DFT results

- zircon-type VYO4, Y vacancy migration, ion charge: 3, path: the easiest: r2SCAN on a learned potential's paths migration barrier 2.57 eV
- zinc blende GaP [F-43m, no. 216], Ga-vacancy-assisted migration of Ga-site B, q = -3: DFT (r2SCAN) (remark: The lowest form's or the saddle's largest moves, in the smaller cell and then in HSE06, add up to over 0.8 Å, so HSE06's value is less sure) 3D migration energy barrier E_m 3.16 eV, energy of the highest-lying transition state in which the impurity atom moves 3.16 eV
- C, Zr migration by the interstitial mechanism, diamond-cubic, charge 0: DFT (r2SCAN) (remark: r2SCAN's barrier changed by +0.37 eV from the smaller supercell to the larger, so it may not be converged in the cell's size) energy barrier for migration in three dimensions 3.29 eV
- ZnSe, Br migration by the interstitial mechanism, zinc-blende, charge +1: RPA+ on HSE06's orbitals (remark: this method missed its lab check) energy barrier for migration in three dimensions 0.68 eV
- hexagonal BN [P6_3/mmc, no. 194], diffusion of interstitial Al, q = +3: DFT (r2SCAN) 2D migration barrier in the (0 0 1) plane 0.66 eV
- rutile TiO2, diffusion of interstitial Cu, q = +2, unpaired electrons: 1: RPA+ on HSE06's orbitals (remark: this method missed its lab check) diffusion barrier along [0 0 1] 0.27 eV
- zinc blende ZnS, diffusion of interstitial Cu, q = +1: RPA+ on HSE06's orbitals (remark: this method missed its lab check) energy barrier for migration in three dimensions 0.47 eV
- tetragonal TiSrO3, diffusion of interstitial B, q = +3: RPA+ on r2SCAN's orbitals (remark: this method missed its lab check) energy barrier for migration in three dimensions 1.87 eV
- Al2O3, Mo migration by the interstitial mechanism, corundum, charge +3, unpaired electrons: 3: DFT (r2SCAN) (remark: 1 of the search's elastic bands or relaxations gave no result, which could hide a lower path; this method missed its lab check) diffusion barrier along [0 0 1] 3.73 eV
- 4H-SiC, diffusion of interstitial Ga, q = +1: RPA+ on r2SCAN's orbitals (remark: this method missed its lab check) migration energy barrier E_m within the (0 0 1) plane 1.76 eV
- zinc blende InP [F-43m, no. 216], diffusion of interstitial Si, q = +2: hybrid DFT (HSE06) 3D migration energy barrier E_m 1.30 eV
- diamond-cubic Si, diffusion of interstitial W, q = 0: hybrid DFT (HSE06) (remark: At the highest saddle the closed shell isn't the lowest electronic state; If the spin changes on the way, to 2 unpaired electrons, the barrier in r2SCAN could be as low as 2.33 eV; If the spin changes on the way, to 2 unpaired electrons, the barrier in HSE06 could be as low as 2.27 eV; If the spin changes on the way, to 4 unpaired electrons, the barrier in r2SCAN in the smaller cell could be as low as 2.49 eV) energy barrier for migration in three dimensions 2.67 eV